At the RPBE level, the Σ5 (670)/(9-20) asymmetric tilt grain boundary with a [001] tilt axis in FCC Ir (remark: the same calculation in r2SCAN missed its lab check) shows a grain boundary energy of 1.670 J m⁻².
According to GGA-PBEsol, the Σ3 [1-10] (11-1)/(-1-15) asymmetric tilt boundary in CsCl-type RhAl (remark: not checked against measurements) has a grain boundary energy of 1.028 J m⁻².
At the r²SCAN level, the Σ5 (430)/(100)[001] asymmetric tilt grain boundary in fluorite NiSi2 (remark: not checked against measurements) shows a grain boundary energy of 1.066 J m⁻² and a V_exc per unit area of 0.34 Å.
At the GGA-PBEsol level, the asymmetric 61.9° grain boundary (1 -5 5)/(-7 -1 1) (Σ17) in fcc Rh (remark: not checked against measurements) shows a grain boundary energy of 1.17 J m⁻².
At the RPBE level, the Σ39 (111) twist grain boundary in fcc Al (remark: the same calculation in r2SCAN missed its lab check) shows a grain boundary energy of 0.220 J m⁻².
According to GGA-PBEsol, the Σ51 (551)[1-10] symmetric tilt grain boundary in bcc W (remark: the same calculation in r2SCAN missed its lab check; may depend on the cell's size) has a grain boundary energy of 2.259 J m⁻².